Simulation summary

- double perovskite Ba2CaTeO6: DFT (r2SCAN) calculated minimum vertical gap between the valence and conduction bands 4.17 eV
- Li5Cu3S4 [P-43m, no. 215]: DFT (r2SCAN) mass density 3.41 g/cm³, energy relative to the most stable decomposition products 25 meV/atom, crystal binding energy relative to isolated atoms 3.62 eV/atom
- Zr5N3 [P-62m, no. 189]: hybrid DFT (HSE06) calculated VBM–CBM gap 0.00 eV
- Sr4Sb3 [I-43d, no. 220]: DFT (r2SCAN) mass density 4.75 g/cm³, energy relative to the most stable decomposition products 34 meV/atom, crystal binding energy relative to isolated atoms 3.34 eV/atom, DOS at the Fermi level 0.85 per eV per atom